Simulation summary

[LAK on r2SCAN geometries] non-crystalline In-Ga oxide of metal composition In:Ga = 3:1, In atom (neighbours O at 2.02, 2.03, 2.04 and 2.06 Å; nearest metal Ga at 3.42 Å; 2.32 Å from the defect) at an O vacancy (charge +1; the missing O was bonded to 2 In and 1 Ga; nearest metals Ga at 2.0 Å, In at 2.3 Å, In at 2.4 Å, Ga at 2.9 Å and In at 3.5 Å) (remark: a learned potential made the glass; it may ionize in a larger cell; this form is never the stable one in HSE06): spin-up minus spin-down s-electron count in the atomic PAW sphere = 0.005 electrons, atomic p spin population (PAW sphere) = 0.001 electrons, d component of the site-projected spin magnetisation (PAW sphere) = 0.003 electrons
[r²SCAN] a-Ga2O3, Ga atom (neighbours O at 1.89, 1.89, 1.90, 1.95 and 2.14 Å; nearest metal Ga at 2.87 Å; 4.27 Å from the defect) at an O vacancy holding one H (charge 0; as H on metal; the missing O was bonded to 3 Ga; nearest metals Ga at 1.6 Å, Ga at 1.8 Å, Ga at 2.0 Å, Ga at 3.2 Å and Ga at 3.4 Å) (remark: a learned potential made the glass; this form is never the stable one in HSE06): spin-up minus spin-down s-electron count in the atomic PAW sphere = 0.004 electrons, atomic p spin population (PAW sphere) = 0.004 electrons, d component of the site-projected spin magnetisation (PAW sphere) = 0.001 electrons
[LAK on r2SCAN geometries] amorphous InGaZnO_x (In/Ga/Zn molar ratio 1/4/1), Ga atom (neighbours O at 1.80, 1.87, 1.88 and 2.01 Å; nearest metal Ga at 3.13 Å; 3.59 Å from the defect) at an O vacancy (charge +1; the missing O was bonded to 3 Ga; nearest metals Ga at 1.8 Å, Ga at 2.0 Å, Ga at 2.2 Å, Zn at 2.9 Å and Ga at 2.9 Å) (remark: a learned potential made the glass; it may ionize in a larger cell; this form is never the stable one in HSE06): spin-up minus spin-down s-electron count in the atomic PAW sphere = 0.005 electrons, atomic p spin population (PAW sphere) = 0.002 electrons, d component of the site-projected spin magnetisation (PAW sphere) = 0.000 electrons
[r²SCAN] amorphous InGaZnO4 quenched at 270 K/ps, Zn atom (neighbours O at 1.92, 1.96, 2.00 and 2.33 Å; nearest metal Zn at 2.93 Å; 1.73 Å from the defect) at an O vacancy (charge +1; the missing O was bonded to 1 In and 2 Zn; nearest metals Zn at 1.7 Å, In at 1.9 Å, Zn at 2.3 Å, In at 3.3 Å and Zn at 3.3 Å) (remark: a learned potential made the glass; it may ionize in a larger cell; this form is never the stable one in HSE06): spin-up minus spin-down s-electron count in the atomic PAW sphere = 0.012 electrons, atomic p spin population (PAW sphere) = 0.014 electrons, d component of the site-projected spin magnetisation (PAW sphere) = 0.012 electrons
[LAK on r2SCAN geometries] amorphous InGaZnO_x (In/Ga/Zn molar ratio 10/1/1), In atom (neighbours O at 2.12, 2.12, 2.14, 2.18 and 2.53 Å; H at 2.23 Å; nearest metal In at 3.37 Å; 2.23 Å from the defect) at interstitial H (charge 0; as H on metal; nearest metals Zn at 1.7 Å, In at 2.2 Å, In at 2.8 Å, In at 3.0 Å and Ga at 3.2 Å) (remark: a learned potential made the glass; the structure isn't a minimum in HSE06; this form is never the stable one in HSE06): spin-up minus spin-down s-electron count in the atomic PAW sphere = -0.004 electrons, atomic p spin population (PAW sphere) = -0.001 electrons, d component of the site-projected spin magnetisation (PAW sphere) = 0.005 electrons
[HSE06 on r2SCAN geometries] non-crystalline In-Ga oxide of metal composition In:Ga = 1:1, Ga atom (neighbours O at 1.84, 1.86, 1.88 and 1.91 Å; nearest metal Ga at 3.17 Å; 4.32 Å from the defect) at an O vacancy (charge +1; the missing O was bonded to 2 In and 1 Ga; nearest metals In at 1.9 Å, In at 2.0 Å, Ga at 2.3 Å, Ga at 3.6 Å and Ga at 3.6 Å) (remark: a learned potential made the glass; this form is never the stable one in HSE06): spin-up minus spin-down s-electron count in the atomic PAW sphere = 0.005 electrons, atomic p spin population (PAW sphere) = 0.005 electrons, d component of the site-projected spin magnetisation (PAW sphere) = 0.001 electrons
[LAK on r2SCAN geometries] amorphous In-Zn oxide (In:Zn = 2:1), O atom (neighbours Zn at 2.02 Å (which has 4 O), In at 2.09 Å (6 O), Zn at 2.09 Å (5 O), In at 2.16 Å (5 O); 2.66 Å from the defect) at interstitial H (charge 0; as H on metal; nearest metals Zn at 1.7 Å, In at 2.1 Å, Zn at 3.0 Å, Zn at 3.3 Å and In at 3.4 Å) (remark: a learned potential made the glass; the structure isn't a minimum in HSE06; this form is never the stable one in HSE06): spin-up minus spin-down s-electron count in the atomic PAW sphere = 0.002 electrons, atomic p spin population (PAW sphere) = 0.071 electrons
[r²SCAN] non-crystalline In-Zn oxide of metal composition In:Zn = 1:2, Zn atom (neighbours O at 1.94, 1.94 and 1.99 Å; nearest metal Zn at 2.63 Å; 1.73 Å from the defect) at an O vacancy (charge +1; the missing O was bonded to 3 Zn; nearest metals Zn at 1.7 Å, Zn at 1.8 Å, Zn at 2.1 Å, Zn at 2.9 Å and Zn at 3.2 Å) (remark: a learned potential made the glass; it may ionize in a larger cell; this form is never the stable one in HSE06): spin-up minus spin-down s-electron count in the atomic PAW sphere = 0.051 electrons, atomic p spin population (PAW sphere) = 0.053 electrons, d component of the site-projected spin magnetisation (PAW sphere) = 0.007 electrons